Simulation summary

We ran DFT-HSE06 on CsMoBr6 (C2/c) and found that its highest Mo on-site moment magnitude within atom-centered spheres is 0.81 Bohr magnetons. We ran DFT-r2SCAN on Co₂La₃Ge₂ (Immm) and found that its absolute value of the nuclear quadrupole coupling constant of germanium is 9.88 MHz and its highest ν_NQR(Ge) is 1.55 MHz. When RbVO₂(SeO₄)·3H₂O (P2₁) is calculated with DFT-r2SCAN, the absolute value of the nuclear quadrupole coupling constant of vanadium is 8.92 MHz, the highest ν_NQR(V) is 1.77 MHz, the selenium electric field gradient (V_zz) is -6.55 ×10²¹ V/m² and the η of the EFG at Se is 0.26. We ran DFT-r2SCAN on PtSmGe (Pmmn) and found that its average volume of samarium atoms by Bader partitioning is 17.6 Å^3, its average volume of platinum atoms by Bader partitioning is 24.5 Å^3 and its average volume of germanium atoms by Bader partitioning is 18.4 Å^3. When Ba3Pd2As4 (C2/m) is calculated with r2SCAN+rVV10, the average volume of barium atoms by Bader partitioning is 26.5 Å^3, the average volume of palladium atoms by Bader partitioning is 24.3 Å^3 and the average volume of arsenic atoms by Bader partitioning is 26.7 Å^3. When CeCaBr₆ (C2/m) is calculated with r2SCAN+rVV10 shifted to the HSE06 gap, the zero-frequency electronic refractive index is 1.98, the ε_∞ is 3.91, the index of refraction n for 589 nm light is 2.16, the long-wavelength Δn is 0.050, the birefringence Δn at 589 nm is 0.107 and the direct absorption onset at α = 1 μm⁻¹ is 2.54 eV. When Au₈Ag₂Sc (C2/m) is calculated with DFT-r2SCAN, the average volume of scandium atoms by Bader partitioning is 10.0 Å^3, the average volume of silver atoms by Bader partitioning is 15.7 Å^3 and the average volume of gold atoms by Bader partitioning is 19.1 Å^3. We ran r2SCAN+rVV10 on La₃Sb₂As (Immm) and found that its E_form is -1.6 eV per atom. When PdFe₃P₈ (P2/m) is calculated with DFT-r2SCAN, the second-order elastic constant C46 is -4.5 GPa. When Ga₂ZnAuSc₄ (R3̄m) is calculated with DFT-r2SCAN, the average volume of scandium atoms by Bader partitioning is 11.9 Å^3, the average volume of gold atoms by Bader partitioning is 29.2 Å^3, the average volume of zinc atoms by Bader partitioning is 22.9 Å^3 and the average volume of gallium atoms by Bader partitioning is 25.7 Å^3. We ran r2SCAN+rVV10 on TiLiRb₂Sb₂ (Ibam) and found that its volume per atom is 32 Å3/atom. We ran DFT-r2SCAN on VRh5Zn2 (I4/mmm) and found that its second-order elastic constant C11 is 357 GPa, its second-order elastic constant C12 is 154 GPa, its second-order elastic constant C13 is 189 GPa, its second-order elastic constant C33 is 286 GPa, its second-order elastic constant C44 is 151 GPa and its second-order elastic constant C66 is 146 GPa. We ran DFT-r2SCAN on Sc₆BiSe₅ (C2/m) and found that its L* (CIELAB colour) is 56, its CIE 1976 a* coordinate is 1, its CIELAB yellow-blue coordinate b* is -10 and its C* value in CIELAB color space is 10. We ran DFT-r2SCAN on Ba2RhPd4Sb3 (P-4m2) and found that its abs(m_spin) on Rh (SOC) is 0.75 Bohr magnetons and its net μ_spin (SOC) is 1.11 μB per formula unit. When Pt₃Lu₅ (P6₃/mcm) is calculated with DFT-r2SCAN, the plasma energy is 2.84 eV, the RMS Fermi velocity is 2.91 ×10⁵ m/s, the ρ_0λ product is 18.9 ×10⁻¹⁶ Ω m², the lowest free-carrier plasma energy is 2.48 eV, the ħω_p (max) is 3.44 eV and the best-axis ρλ is 13.1 ×10⁻¹⁶ Ω m². We ran DFT-r2SCAN on SrCd2O3 (Immm) and found that its electron DOS mass m_de is 0.22 m0, its N_C (300 K) is 2.7e+18 per cm³, its gap to the next-higher conduction band is 4.13 eV, its hole effective mass is 1.1 m0, its m_dh* is 7.2 m0 and its valence-band effective DOS at 300 K is 4.9e+20 per cm³.